Simulation summary

H-terminated Si(100)-(2×1) with one H per dimer atom, reaction Si-H* + AlEt3 → Si-AlEt2* + C2H6 (ligand exchange on a hydrogen-ended surface), 1.18 nm² cell by RPBE//r2SCAN+rVV10 (remark: not checked against measurements) -> E_a from the adsorbed state 0.92 eV, transition-state energy relative to the separated reactants 1.37 eV, energy barrier of the reverse surface reaction, from adsorbed products 1.42 eV, overall energy barrier including desorption (largest rise from any state to a later one) 1.37 eV
amorphous SiO₂ surface with an OH density of 4.1 nm⁻², reaction C7H18NO2Si* + H* → C3H9N + C4H10O2Si* at a full inhibitor layer of (3-aminopropyl)triethoxysilane (bound by APTES + H* → SiC7H18NO2* + C2H6O; 1.4 per nm²), 1.45 nm² cell by optB88-vdW//r2SCAN+rVV10 (remark: r2SCAN+rVV10 missed its lab check on layers' densities and losses; a higher saddle may lie on the way; one patch of a glass that a learned potential made; the saddle covers only part of the step; the slab has a lower form) -> activation energy E_a 2.59 eV
H/Si₀.₅Ge₀.₅(100)-(2×1) (two H per dimer, one on each atom), reaction Mo(CO)6 → Mo(CO)5* + CO, 1.22 nm² cell by r2SCAN+rVV10 (remark: this method missed its lab check on barriers; one random arrangement of the alloy) -> activation barrier relative to the adsorbed state 1.38 eV, transition-state energy relative to the separated reactants 0.95 eV